| Formula | Space group | Case | Functional | Remark | Result |
|---|---|---|---|---|---|
| Ca2SnSiO6 | C2/m, no. 12 | - | MACE-MPA-0 (machine-learned potential) | doubtful: the cell and its end members may not have kept one structure | mixing energy relative to CaSnO3 and CaSiO3 in the Cmcm structure 41.41 meV/atom |
| SrBiO2Br | P21/m | (110) surface, 10.8 Å film | mBEEF | - | electron affinity χ 2.81 eV |
| V3Al | Pm-3n | Ag substituting for Al, 1 in 8 | PBEsol | - | near-Fermi-level density of states (DOS, window half-width ≈ 0.4 eV) 1.401 states/eV per atom; net spin magnetic moment per cell 0.000 Bohr magnetons; maximum local spin moment 0.000 Bohr magnetons |
| Ti2WRu(110) surface | P4/mmm, no. 123 | 4.3 Å film | r2SCAN | - | surface energy 2.57 J m⁻² |